Simulation summary

r²SCAN run on Mg2TiO4 [No. 65] finished: high-frequency dielectric constant = 3.74, wavenumber of the lowest optical phonon at the Γ point = 98 cm-1, highest Γ-point phonon frequency including LO–TO splitting = 759 cm-1